Simulation summary

Task: estimate the PBEsol+D3(BJ) result for MgSiO₃ (Pmma, #51) (remark: doubtful: it includes the strain energy of another functional's geometry).
Answer: formation energy -2.78 eV atom⁻¹
In the lab, MgSiO3 (enstatite, Pbca) shows a formation enthalpy of -1548.9 kJ/mol (298 K).